(0 1 0)-oriented InAl2AsSb2 surface [Imm2, orthorhombic], 12.9 Å film by DFT-HSE06 -> theoretical band-gap energy 1.27 eV
Mo2STe3 [P-6m2, hexagonal], neutral molybdenum-site vacancy (site 2 of 3), 36-atom cell, from the pure elements by vdW-DF2 (remark: doubtful: it includes the strain energy of another functional's geometry) -> energy of formation 1.89 eV
fergusonite yttrium orthoniobate, molybdenum replacing yttrium, 1 in 4 by r2SCAN0 -> theoretical E_LUMO − E_HOMO 3.866 eV, cell spin magnetic moment 3 μB
Pb3Zn2S2Te3 [Cm, monoclinic] by PET-OMat-S (machine-learned potential) -> bulk modulus B_0 18 GPa